DFT results

At the r²SCAN+rVV10 level, the etch step (*O)Si(CH3)3 + HCl(g) + H2O(g) → (*O)SiCl(CH3)2 + CH4(g) + H2O(g) (HCl replacing CH3, with H2O as the proton's relay) on α-cristobalite SiO2(101) with mixed OSiMe3/OH termination (2.4 and 2.4 nm⁻², respectively) (1.63 nm² cell) shows a Bader charge on the reacting Si atom in the transition state of 3.04 e, a Bader charge on the reacting C atom in the transition state of -0.78 e, a Bader charge on the reacting Cl atom in the transition state of -0.79 e and a Bader charge on the reacting O atom in the transition state of -1.19 e.